Relaxed structures from a DFT study of Ta on Ga's site in GaP (F-43m)

They can include metastable forms and reference structures, such as a clean host or a free molecule. Learned potentials proposed many of the starting structures, and made any amorphous part.

A periodic cell (Ga107P108Ta, charge -1, net moment 1 μB), relaxed in HSE06:
216
Lattice="0 0 16.3558 0 16.3559 0 -16.3559 0 0" pbc="T T T"
Ga -5.453 -0.001 0.002
Ga 0 -0.001 0
Ga -13.629 2.726 0
Ga -8.178 2.724 0
Ga -2.727 2.726 0
Ga -10.902 5.452 0.001
Ga -5.453 5.452 -0.001
Ga 0 5.453 0
Ga -13.629 8.179 0.002
Ga -8.178 8.177 0
Ga -2.726 8.179 -0.001
Ga -10.904 10.904 0
Ga -5.452 10.904 0
Ga 0.001 10.904 0
Ga -8.178 13.63 0
Ga -2.726 13.628 0.001
P -14.992 1.362 1.361
P -9.535 1.361 1.357
P -4.09 1.361 1.362
P -12.264 4.091 1.361
P -6.821 4.091 1.358
P -1.362 4.088 1.363
P -14.991 6.816 1.362
P -9.54 6.816 1.364
P -4.092 6.818 1.36
P -12.265 9.542 1.364
P -6.815 9.541 1.363
P -1.366 9.547 1.358
P -14.991 12.261 1.357
P -9.54 12.266 1.363
P -4.091 12.266 1.364
P -12.263 14.989 1.358
P -6.816 14.992 1.364
P -1.365 14.99 1.361
Ga -8.178 0 2.727
Ga -2.721 0.003 2.729
Ga -10.895 2.724 2.716
Ga -5.461 2.726 2.716
Ga 0.001 2.725 2.73
Ga -13.633 5.447 2.729
Ga -8.178 5.452 2.727
Ga -2.728 5.454 2.721
Ga -10.906 8.176 2.729
Ga -5.452 8.178 2.727
Ga -0.001 8.187 2.716
Ga -13.629 10.904 2.727
Ga -8.178 10.904 2.727
Ga -2.726 10.904 2.727
Ga -16.354 13.621 2.716
Ga -10.904 13.629 2.726
Ga -5.45 13.632 2.729
Ga -13.626 16.352 2.718
P -12.252 1.36 4.065
P -6.816 1.363 4.087
P -1.361 1.358 4.086
P -14.989 4.087 4.086
P -9.541 4.089 4.087
P -4.105 4.091 4.069
P -12.268 6.814 4.09
P -6.816 6.816 4.089
P -1.366 6.832 4.068
P -14.992 9.542 4.087
P -9.541 9.541 4.089
P -4.09 9.542 4.089
P -12.266 12.266 4.088
P -6.815 12.267 4.089
P -1.363 12.267 4.087
P -14.99 14.977 4.065
P -9.541 14.992 4.089
P -4.088 14.994 4.09
Ga -10.907 0.001 5.448
Ga -13.621 2.701 5.441
Ga -2.735 2.737 5.43
Ga -0.012 5.462 5.431
Ga -13.631 13.632 5.448
Ga -16.33 16.347 5.441
Ga -5.448 0.005 5.455
Ga -8.178 2.726 5.452
Ga -10.909 5.445 5.455
Ga -5.451 5.451 5.451
Ga -13.635 8.174 5.455
Ga -8.179 8.177 5.453
Ga -2.725 8.177 5.451
Ga -10.905 10.903 5.452
Ga -5.451 10.905 5.453
Ga 0 10.904 5.452
Ga -8.177 13.631 5.452
Ga -2.719 13.635 5.455
P -14.976 1.347 6.807
P -9.543 1.364 6.815
P -4.086 1.365 6.811
P -12.27 4.085 6.811
P -6.813 4.088 6.816
P -1.402 4.128 6.786
P -14.995 6.812 6.811
P -9.542 6.814 6.814
P -4.101 6.827 6.815
P -12.267 9.541 6.814
P -6.82 9.545 6.814
P -1.362 9.539 6.816
P -14.994 12.269 6.814
P -9.54 12.266 6.814
P -4.088 12.267 6.814
P -12.261 14.987 6.814
P -6.815 14.993 6.814
P -1.359 14.995 6.81
Ga -8.178 0.001 8.177
Ga -10.912 2.726 8.178
Ga -5.442 2.726 8.178
Ta -0.015 2.74 8.177
Ga -13.619 5.459 8.177
Ga -8.178 5.451 8.178
Ga -2.739 5.466 8.181
Ga -10.9 8.182 8.179
Ga -5.458 8.184 8.178
Ga 0 8.169 8.179
Ga -13.631 10.904 8.177
Ga -8.179 10.905 8.178
Ga -2.725 10.904 8.178
Ga -10.902 13.628 8.176
Ga -5.456 13.626 8.179
Ga 0 13.638 8.177
Ga -2.732 16.344 8.177
Ga -13.625 16.35 8.177
P -12.269 1.366 9.544
P -6.814 1.364 9.54
P -9.543 4.088 9.541
P -4.085 4.085 9.547
P -12.259 6.825 9.541
P -6.814 6.814 9.542
P -1.359 6.811 9.547
P -14.994 9.54 9.54
P -9.538 9.544 9.542
P -4.088 9.54 9.542
P -12.267 12.267 9.541
P -6.818 12.264 9.542
P -1.362 12.269 9.541
P -14.995 14.995 9.544
P -9.541 14.994 9.541
P -4.098 14.985 9.541
P -1.386 1.333 9.558
P -14.963 4.111 9.557
Ga -10.908 0.006 10.9
Ga -5.451 0.001 10.906
Ga -13.619 2.743 10.92
Ga -8.178 2.726 10.904
Ga -2.731 2.705 10.922
Ga -5.446 5.445 10.901
Ga -16.334 5.457 10.921
Ga -10.906 5.452 10.906
Ga -13.631 8.177 10.907
Ga -8.177 8.177 10.903
Ga -2.719 8.173 10.902
Ga -10.905 10.905 10.903
Ga -5.451 10.903 10.903
Ga 0 10.904 10.904
Ga -13.636 13.634 10.901
Ga -8.179 13.631 10.903
Ga -2.726 13.632 10.906
Ga -0.018 16.344 10.92
P -14.993 1.363 12.269
P -9.54 1.363 12.268
P -4.106 1.362 12.288
P -12.252 4.093 12.289
P -6.816 4.09 12.269
P -1.365 4.091 12.271
P -14.992 6.832 12.289
P -9.54 6.816 12.267
P -4.088 6.814 12.266
P -12.266 9.542 12.267
P -6.815 9.541 12.267
P -1.364 9.542 12.269
P -14.993 12.266 12.269
P -9.541 12.267 12.266
P -4.09 12.266 12.267
P -12.268 14.994 12.266
P -6.816 14.992 12.267
P -1.368 14.977 12.29
Ga -13.635 0.005 13.627
Ga -8.178 0 13.629
Ga -10.895 2.727 13.64
Ga -5.46 2.725 13.64
Ga -0.001 2.727 13.626
Ga -2.722 5.449 13.626
Ga -13.628 5.456 13.636
Ga -8.178 5.452 13.629
Ga -10.904 8.179 13.629
Ga -5.45 8.176 13.627
Ga 0.001 8.187 13.64
Ga -13.63 10.904 13.629
Ga -8.178 10.904 13.629
Ga -2.726 10.904 13.629
Ga -10.906 13.632 13.627
Ga -5.452 13.63 13.629
Ga -0.001 13.621 13.64
Ga -2.73 16.354 13.636
P -12.265 1.362 14.994
P -6.82 1.361 14.998
P -1.363 1.363 14.994
P -14.993 4.089 14.994
P -9.535 4.091 14.998
P -4.091 4.091 14.994
P -12.264 6.819 14.997
P -6.815 6.816 14.992
P -1.365 6.817 14.994
P -14.991 9.546 14.998
P -9.54 9.541 14.993
P -4.09 9.541 14.992
P -12.266 12.266 14.991
P -6.815 12.266 14.993
P -1.365 12.261 14.998
P -14.992 14.991 14.994
P -9.54 14.992 14.991
P -4.093 14.99 14.997
Ga -10.903 -0.001 16.354
Ga -13.629 13.628 16.354

A periodic cell (Ga107P108Ta, net moment 2 μB), relaxed in HSE06:
216
Lattice="0 0 16.3558 0 16.3559 0 -16.3559 0 0" pbc="T T T"
Ga -10.903 0 0
Ga -5.453 0 0
Ta 0.001 -0.001 0.001
Ga -8.178 2.727 0
Ga -2.748 2.748 0.003
Ga -10.896 5.46 -0.001
Ga -5.46 5.46 0.001
Ga 0 5.453 0
Ga -13.629 8.178 0
Ga -8.178 8.178 0
Ga -2.727 8.178 0
Ga -10.896 10.896 0.001
Ga -5.46 10.896 -0.001
Ga 0 10.903 0
Ga -13.607 13.608 0.002
Ga -8.178 13.629 0
P -14.954 1.401 1.401
P -9.54 1.363 1.363
P -4.093 1.365 1.365
P -12.253 4.103 1.366
P -6.816 4.09 1.364
P -1.365 4.093 1.365
P -14.993 6.816 1.363
P -9.537 6.819 1.365
P -4.09 6.817 1.364
P -12.265 9.539 1.364
P -6.819 9.537 1.365
P -1.363 9.54 1.363
P -14.992 12.263 1.364
P -9.54 12.265 1.364
P -4.103 12.253 1.366
P -12.263 14.992 1.364
P -6.816 14.993 1.363
P -1.401 14.954 1.402
Ga -8.178 0 2.727
Ga -2.748 0.003 2.748
Ga -10.9 2.727 2.727
Ga -5.454 2.727 2.727
Ga -0.002 2.747 2.748
Ga -13.629 5.456 2.727
Ga -8.177 5.453 2.727
Ga -2.727 5.454 2.727
Ga -10.903 8.178 2.727
Ga -5.453 8.177 2.727
Ga 0 8.178 2.727
Ga -13.629 10.902 2.727
Ga -8.178 10.903 2.727
Ga -2.727 10.9 2.727
Ga -16.354 13.607 2.749
Ga -10.902 13.629 2.727
Ga -5.456 13.629 2.727
Ga -13.607 16.354 2.749
P -12.253 1.366 4.103
P -6.817 1.364 4.091
P -1.364 1.364 4.093
P -14.99 4.103 4.102
P -9.54 4.09 4.09
P -4.089 4.089 4.089
P -12.265 6.817 4.09
P -6.815 6.815 4.09
P -1.364 6.816 4.091
P -14.992 9.539 4.09
P -9.541 9.541 4.09
P -4.091 9.54 4.09
P -12.267 12.267 4.089
P -6.817 12.265 4.09
P -1.366 12.253 4.103
P -14.992 14.992 4.093
P -9.54 14.992 4.09
P -4.103 14.99 4.103
Ga -5.46 0.001 5.46
Ga 0 0 5.453
Ga -13.629 2.727 5.456
Ga -8.178 2.727 5.453
Ga -2.727 2.727 5.454
Ga -10.903 5.453 5.453
Ga -5.452 5.452 5.452
Ga -0.001 5.46 5.46
Ga -13.629 8.178 5.453
Ga -8.178 8.178 5.452
Ga -2.727 8.178 5.453
Ga -10.904 10.904 5.452
Ga -5.453 10.903 5.453
Ga 0.002 10.896 5.46
Ga -13.629 13.629 5.454
Ga -8.178 13.629 5.453
Ga -2.727 13.629 5.456
Ga -10.896 16.354 5.46
P -14.993 1.363 6.816
P -9.537 1.365 6.818
P -4.091 1.364 6.816
P -12.265 4.09 6.816
P -6.815 4.09 6.815
P -1.364 4.091 6.816
P -14.991 6.819 6.818
P -9.541 6.815 6.815
P -4.09 6.815 6.815
P -12.266 9.541 6.815
P -6.815 9.541 6.815
P -1.365 9.537 6.818
P -14.992 12.265 6.816
P -9.541 12.266 6.815
P -4.091 12.265 6.816
P -12.265 14.992 6.816
P -6.819 14.991 6.818
P -1.363 14.993 6.816
Ga -13.629 0 8.178
Ga -8.178 0 8.178
Ga -2.727 0 8.178
Ga -10.903 2.727 8.178
Ga -5.453 2.727 8.178
Ga 0 2.727 8.178
Ga -13.629 5.453 8.178
Ga -8.178 5.453 8.178
Ga -2.727 5.453 8.178
Ga -10.903 8.178 8.178
Ga -5.452 8.178 8.178
Ga 0 8.178 8.178
Ga -13.629 10.903 8.178
Ga -8.178 10.903 8.178
Ga -2.727 10.903 8.178
Ga -10.903 13.629 8.178
Ga -5.453 13.629 8.178
Ga 0 13.629 8.178
P -12.265 1.364 9.539
P -6.819 1.365 9.538
P -1.363 1.363 9.54
P -14.992 4.09 9.539
P -9.541 4.09 9.541
P -4.09 4.09 9.54
P -12.266 6.815 9.541
P -6.815 6.815 9.541
P -1.365 6.819 9.537
P -14.991 9.537 9.537
P -9.541 9.541 9.541
P -4.09 9.541 9.541
P -12.265 12.265 9.54
P -6.815 12.266 9.541
P -1.364 12.265 9.54
P -14.993 14.993 9.54
P -9.537 14.991 9.537
P -4.09 14.992 9.54
Ga -10.896 0.001 10.896
Ga -5.46 -0.001 10.896
Ga 0 0 10.903
Ga -13.629 2.727 10.902
Ga -8.178 2.727 10.903
Ga -2.727 2.727 10.9
Ga -10.904 5.452 10.904
Ga -5.452 5.453 10.903
Ga 0.001 5.46 10.896
Ga -13.629 8.177 10.903
Ga -8.178 8.178 10.903
Ga -2.727 8.178 10.903
Ga -10.903 10.903 10.903
Ga -5.452 10.904 10.904
Ga -0.001 10.896 10.896
Ga -13.629 13.629 10.9
Ga -8.177 13.629 10.903
Ga -2.727 13.629 10.902
P -14.991 1.365 12.263
P -9.539 1.364 12.265
P -4.102 1.366 12.253
P -12.267 4.089 12.267
P -6.816 4.09 12.265
P -1.366 4.102 12.253
P -14.992 6.817 12.265
P -9.541 6.815 12.266
P -4.09 6.816 12.265
P -12.265 9.54 12.265
P -6.815 9.541 12.266
P -1.364 9.54 12.265
P -14.99 12.253 12.253
P -9.54 12.265 12.265
P -4.089 12.267 12.267
P -12.253 14.99 12.253
P -6.816 14.992 12.265
P -1.365 14.992 12.263
Ga -13.608 0.003 13.609
Ga -8.178 0 13.629
Ga -16.353 2.748 13.608
Ga -10.902 2.727 13.629
Ga -5.456 2.727 13.629
Ga -13.629 5.454 13.629
Ga -8.178 5.453 13.629
Ga -2.727 5.456 13.629
Ga -10.903 8.178 13.629
Ga -5.453 8.178 13.629
Ga 0 8.178 13.629
Ga -13.629 10.9 13.629
Ga -8.178 10.903 13.629
Ga -2.727 10.902 13.629
Ga -10.9 13.629 13.629
Ga -5.454 13.629 13.629
Ga -0.003 13.608 13.609
Ga -2.748 16.354 13.608
P -12.263 1.364 14.991
P -6.816 1.363 14.993
P -1.401 1.401 14.955
P -14.991 4.093 14.991
P -9.539 4.09 14.992
P -4.102 4.102 14.99
P -12.265 6.817 14.992
P -6.818 6.819 14.991
P -1.363 6.816 14.993
P -14.993 9.54 14.993
P -9.537 9.537 14.991
P -4.09 9.54 14.992
P -12.253 12.253 14.99
P -6.817 12.265 14.992
P -1.364 12.263 14.992
P -14.955 14.955 14.955
P -9.54 14.993 14.993
P -4.093 14.991 14.991
Ga -13.608 2.748 16.353
Ga -2.747 13.608 16.354

A periodic cell (Ga107P108Ta, charge +2), relaxed in HSE06:
216
Lattice="0 0 16.3558 0 16.3559 0 -16.3559 0 0" pbc="T T T"
Ga -10.882 0 0
Ga -5.475 0 0
Ga -8.178 2.731 0
Ga -2.772 2.772 0.05
Ga -5.458 5.458 0.006
Ga 0 5.475 0
Ga -13.625 8.178 0
Ga -8.178 8.178 0
Ga -2.731 8.178 0
Ga -10.897 10.897 0.006
Ga 0 10.882 0
Ga -13.584 13.584 0.048
Ga -8.178 13.625 0
Ta -16.349 16.349 0.007
P -14.976 1.385 1.38
P -9.536 1.365 1.364
P -4.111 1.366 1.365
P -12.262 4.094 1.37
P -6.819 4.092 1.363
P -1.366 4.111 1.365
P -14.992 6.82 1.364
P -9.541 6.815 1.364
P -4.092 6.819 1.363
P -12.264 9.538 1.363
P -6.815 9.541 1.364
P -1.364 9.536 1.364
P -14.991 12.246 1.365
P -9.537 12.264 1.363
P -4.094 12.263 1.37
P -12.246 14.991 1.365
P -6.82 14.992 1.364
P -1.385 14.976 1.38
Ga -8.178 0 2.731
Ga -10.894 2.726 2.726
Ga -5.47 2.74 2.739
Ga -13.63 5.462 2.726
Ga -8.179 5.456 2.729
Ga -2.74 5.47 2.739
Ga -10.9 8.177 2.729
Ga -5.456 8.18 2.729
Ga 0 8.178 2.731
Ga -13.616 10.887 2.739
Ga -8.177 10.9 2.729
Ga -2.726 10.894 2.726
Ga -10.887 13.616 2.739
Ga -5.462 13.63 2.726
Ga -2.774 0.051 2.773
Ga -0.051 2.774 2.773
Ga -16.307 13.584 2.772
Ga -13.584 16.308 2.772
P -12.263 1.37 4.093
P -6.819 1.363 4.092
P -1.365 1.365 4.111
P -14.986 4.094 4.093
P -9.542 4.09 4.09
P -4.092 4.093 4.092
P -12.266 6.815 4.09
P -6.816 6.816 4.09
P -1.363 6.819 4.092
P -14.993 9.538 4.092
P -9.54 9.54 4.09
P -4.09 9.542 4.09
P -12.264 12.264 4.092
P -6.815 12.266 4.09
P -1.37 12.263 4.093
P -14.991 14.991 4.11
P -9.537 14.993 4.092
P -4.094 14.986 4.093
Ga -5.459 0.006 5.458
Ga 0 0 5.474
Ga -13.63 2.726 5.462
Ga -8.18 2.729 5.456
Ga -2.74 2.74 5.469
Ga -10.902 5.454 5.453
Ga -5.457 5.457 5.457
Ga -0.006 5.459 5.458
Ga -13.627 8.177 5.456
Ga -8.178 8.178 5.454
Ga -2.729 8.18 5.456
Ga -16.349 10.898 5.458
Ga -10.899 10.899 5.457
Ga -5.454 10.903 5.453
Ga -13.616 13.616 5.469
Ga -8.177 13.627 5.455
Ga -2.726 13.63 5.462
Ga -10.897 16.35 5.458
P -14.992 1.365 6.82
P -9.541 1.364 6.815
P -4.093 1.363 6.818
P -12.266 4.09 6.814
P -6.816 4.09 6.816
P -1.363 4.093 6.818
P -14.992 6.815 6.815
P -9.541 6.815 6.815
P -4.09 6.816 6.816
P -12.266 9.54 6.816
P -6.815 9.541 6.815
P -1.364 9.541 6.815
P -14.993 12.264 6.818
P -9.54 12.266 6.816
P -4.09 12.266 6.814
P -12.264 14.993 6.818
P -6.815 14.992 6.815
P -1.364 14.992 6.82
Ga -13.625 0 8.178
Ga -8.178 0 8.178
Ga -2.731 0 8.177
Ga -10.9 2.729 8.176
Ga -5.456 2.729 8.179
Ga 0 2.731 8.177
Ga -13.627 5.456 8.176
Ga -8.178 5.455 8.178
Ga -2.729 5.456 8.179
Ga -10.902 8.178 8.178
Ga -5.454 8.178 8.178
Ga 0 8.178 8.178
Ga -13.627 10.9 8.179
Ga -8.178 10.902 8.178
Ga -2.729 10.9 8.176
Ga -10.9 13.627 8.179
Ga -5.456 13.627 8.176
Ga 0 13.625 8.178
P -12.264 1.363 9.537
P -6.815 1.364 9.541
P -1.365 1.365 9.535
P -14.993 4.092 9.537
P -9.54 4.09 9.539
P -4.09 4.09 9.541
P -12.266 6.816 9.54
P -6.815 6.816 9.54
P -1.364 6.815 9.541
P -14.992 9.541 9.541
P -9.541 9.541 9.541
P -4.09 9.54 9.539
P -12.266 12.266 9.541
P -6.816 12.266 9.54
P -1.363 12.264 9.537
P -14.992 14.992 9.536
P -9.541 14.992 9.541
P -4.092 14.993 9.537
Ga -10.897 0.006 10.897
Ga 0 0 10.881
Ga -13.617 2.74 10.886
Ga -8.177 2.729 10.9
Ga -2.726 2.726 10.894
Ga -16.35 5.458 10.898
Ga -10.899 5.457 10.899
Ga -5.454 5.454 10.902
Ga -13.627 8.18 10.9
Ga -8.178 8.178 10.901
Ga -2.729 8.177 10.9
Ga -10.902 10.903 10.902
Ga -5.457 10.899 10.899
Ga -0.006 10.897 10.897
Ga -13.63 13.63 10.894
Ga -8.18 13.627 10.9
Ga -2.74 13.617 10.886
Ga -5.458 16.35 10.898
P -14.991 1.366 12.245
P -1.366 14.991 12.245
P -9.538 1.363 12.263
P -4.092 1.371 12.264
P -12.264 4.093 12.263
P -6.815 4.09 12.266
P -1.371 4.092 12.264
P -14.993 6.819 12.263
P -9.54 6.816 12.266
P -4.09 6.815 12.266
P -12.266 9.542 12.266
P -6.816 9.54 12.266
P -1.363 9.538 12.263
P -14.986 12.263 12.262
P -9.542 12.266 12.266
P -4.092 12.264 12.263
P -12.262 14.986 12.262
P -6.819 14.993 12.263
Ga -8.178 0 13.625
Ga -13.583 0.051 13.582
Ga -10.887 2.74 13.616
Ga -5.462 2.726 13.63
Ga -16.306 2.772 13.584
Ga -13.617 5.47 13.616
Ga -8.177 5.456 13.626
Ga -2.726 5.462 13.63
Ga -10.9 8.18 13.627
Ga -5.456 8.177 13.626
Ga 0 8.178 13.625
Ga -13.63 10.894 13.63
Ga -8.18 10.9 13.627
Ga -2.74 10.887 13.616
Ga -10.894 13.63 13.63
Ga -5.47 13.617 13.616
Ga -0.051 13.583 13.582
Ga -2.772 16.306 13.584
P -12.245 1.365 14.991
P -6.821 1.365 14.991
P -1.371 1.371 14.985
P -14.991 4.111 14.99
P -9.538 4.093 14.992
P -4.092 4.092 14.985
P -12.264 6.819 14.992
P -6.815 6.815 14.992
P -1.365 6.821 14.991
P -14.992 9.536 14.991
P -9.541 9.541 14.992
P -4.093 9.538 14.992
P -1.365 12.245 14.991
P -12.263 12.263 14.986
P -6.819 12.264 14.993
P -14.976 14.976 14.97
P -9.536 14.992 14.991
P -4.111 14.991 14.99
Ga -13.583 2.774 16.305
Ga -10.897 5.459 16.35
Ga -5.459 10.897 16.35
Ga -2.774 13.583 16.305

A periodic cell (Ga107P108Ta, charge +1, net moment 1 μB), relaxed in HSE06:
216
Lattice="0 0 16.3558 0 16.3559 0 -16.3559 0 0" pbc="T T T"
Ga -10.894 0 0
Ga -5.463 0 0
Ga -8.178 2.728 0
Ga -2.748 2.748 0.03
Ga -5.453 5.454 0.003
Ga 0 5.463 0
Ga -13.628 8.178 0
Ga -8.178 8.178 0
Ga -2.728 8.178 0
Ga -10.903 10.903 0.003
Ga 0 10.893 0
Ga -13.608 13.608 0.03
Ga -8.178 13.628 0
Ta -16.352 16.352 0.005
P -14.972 1.386 1.413
P -9.539 1.363 1.364
P -4.098 1.362 1.365
P -12.268 4.088 1.368
P -6.816 4.09 1.362
P -1.362 4.099 1.366
P -14.993 6.817 1.364
P -9.542 6.814 1.363
P -4.09 6.817 1.362
P -12.266 9.54 1.363
P -6.814 9.542 1.363
P -1.363 9.539 1.364
P -14.995 12.258 1.367
P -9.54 12.266 1.363
P -4.088 12.268 1.368
P -12.258 14.995 1.366
P -6.817 14.993 1.364
P -1.384 14.97 1.413
Ga -8.178 0 2.729
Ga -10.9 2.724 2.728
Ga -5.46 2.733 2.731
Ga -13.632 5.457 2.728
Ga -8.178 5.454 2.727
Ga -2.733 5.46 2.732
Ga -10.902 8.178 2.727
Ga -5.454 8.178 2.727
Ga 0 8.178 2.729
Ga -13.623 10.896 2.732
Ga -8.178 10.902 2.727
Ga -2.723 10.899 2.728
Ga -10.896 13.624 2.732
Ga -5.456 13.632 2.728
Ga -2.76 0.024 2.766
Ga -0.023 2.761 2.767
Ga -16.334 13.594 2.769
Ga -13.596 16.334 2.768
P -12.256 1.368 4.105
P -6.816 1.364 4.09
P -1.367 1.368 4.107
P -14.989 4.1 4.105
P -9.541 4.09 4.088
P -4.091 4.091 4.09
P -12.266 6.815 4.088
P -6.816 6.816 4.089
P -1.364 6.817 4.09
P -14.992 9.539 4.09
P -9.54 9.54 4.089
P -4.09 9.541 4.088
P -12.265 12.265 4.091
P -6.815 12.266 4.088
P -1.368 12.255 4.106
P -14.989 14.989 4.107
P -9.539 14.993 4.09
P -4.099 14.989 4.104
Ga -5.461 0.004 5.462
Ga 0 0 5.466
Ga -13.629 2.728 5.463
Ga -8.178 2.728 5.452
Ga -2.735 2.735 5.465
Ga -10.902 5.454 5.452
Ga -5.455 5.455 5.453
Ga -0.004 5.461 5.462
Ga -13.627 8.178 5.452
Ga -8.178 8.178 5.453
Ga -2.728 8.179 5.452
Ga -16.351 10.894 5.463
Ga -10.901 10.901 5.453
Ga -5.454 10.902 5.452
Ga -13.621 13.621 5.465
Ga -8.178 13.627 5.452
Ga -2.727 13.628 5.463
Ga -10.895 16.352 5.462
P -14.992 1.364 6.819
P -9.537 1.365 6.817
P -4.093 1.365 6.819
P -12.264 4.092 6.816
P -6.817 4.091 6.814
P -1.365 4.094 6.819
P -14.991 6.819 6.817
P -9.541 6.816 6.815
P -4.091 6.817 6.814
P -12.265 9.54 6.814
P -6.815 9.541 6.815
P -1.365 9.537 6.817
P -14.991 12.263 6.819
P -9.539 12.265 6.814
P -4.092 12.264 6.816
P -12.263 14.991 6.819
P -6.819 14.991 6.817
P -1.364 14.992 6.819
Ga -13.626 0 8.178
Ga -8.178 0 8.178
Ga -2.73 0 8.178
Ga -10.899 2.729 8.177
Ga -5.457 2.729 8.179
Ga 0 2.73 8.178
Ga -13.627 5.456 8.177
Ga -8.178 5.454 8.178
Ga -2.729 5.457 8.179
Ga -10.902 8.178 8.178
Ga -5.454 8.178 8.178
Ga 0 8.178 8.178
Ga -13.627 10.9 8.179
Ga -8.178 10.902 8.178
Ga -2.729 10.899 8.177
Ga -10.9 13.627 8.179
Ga -5.456 13.627 8.177
Ga 0 13.626 8.178
P -12.263 1.365 9.536
P -6.818 1.365 9.539
P -1.364 1.364 9.536
P -14.992 4.094 9.536
P -9.54 4.091 9.541
P -4.092 4.092 9.539
P -12.265 6.817 9.542
P -6.816 6.816 9.541
P -1.365 6.819 9.539
P -14.991 9.537 9.539
P -9.541 9.541 9.541
P -4.091 9.54 9.541
P -12.264 12.264 9.539
P -6.817 12.265 9.542
P -1.365 12.263 9.536
P -14.992 14.992 9.536
P -9.537 14.991 9.539
P -4.094 14.992 9.536
Ga -10.895 0.004 10.894
Ga 0 0 10.89
Ga -13.621 2.735 10.891
Ga -8.178 2.729 10.903
Ga -2.728 2.728 10.893
Ga -16.352 5.461 10.894
Ga -10.901 5.455 10.902
Ga -5.454 5.454 10.904
Ga -13.627 8.179 10.903
Ga -8.178 8.178 10.903
Ga -2.729 8.178 10.903
Ga -10.902 10.902 10.904
Ga -5.455 10.901 10.902
Ga -0.004 10.895 10.893
Ga -13.628 13.628 10.893
Ga -8.179 13.628 10.904
Ga -2.735 13.621 10.891
Ga -5.461 16.352 10.894
P -14.989 1.368 12.248
P -1.368 14.989 12.248
P -9.54 1.364 12.265
P -4.099 1.368 12.252
P -12.265 4.091 12.265
P -6.815 4.09 12.268
P -1.368 4.1 12.252
P -14.993 6.817 12.265
P -9.54 6.816 12.267
P -4.09 6.815 12.268
P -12.266 9.542 12.268
P -6.816 9.54 12.267
P -1.364 9.54 12.265
P -14.988 12.256 12.25
P -9.542 12.266 12.268
P -4.091 12.265 12.265
P -12.257 14.989 12.251
P -6.817 14.993 12.265
Ga -13.596 0.024 13.588
Ga -8.178 0 13.627
Ga -10.896 2.733 13.624
Ga -5.456 2.724 13.628
Ga -16.333 2.76 13.589
Ga -13.623 5.461 13.624
Ga -8.178 5.454 13.629
Ga -2.724 5.457 13.628
Ga -10.902 8.179 13.629
Ga -5.454 8.178 13.629
Ga 0 8.178 13.627
Ga -13.633 10.9 13.628
Ga -8.179 10.902 13.629
Ga -2.733 10.896 13.624
Ga -10.9 13.633 13.628
Ga -5.46 13.624 13.624
Ga -0.024 13.595 13.587
Ga -2.759 16.333 13.589
P -1.378 1.38 14.946
P -14.975 14.973 14.939
P -12.258 1.361 14.99
P -6.817 1.364 14.992
P -14.995 4.099 14.989
P -9.54 4.091 14.993
P -4.087 4.088 14.988
P -12.266 6.817 14.993
P -6.814 6.814 14.993
P -1.364 6.817 14.992
P -14.993 9.539 14.992
P -9.542 9.542 14.993
P -4.091 9.54 14.993
P -12.269 12.269 14.988
P -6.816 12.266 14.993
P -1.361 12.257 14.989
P -9.539 14.993 14.992
P -4.098 14.995 14.989
Ga -13.607 2.75 16.324
Ga -2.749 13.607 16.324
Ga -10.902 5.454 16.353
Ga -5.454 10.902 16.353
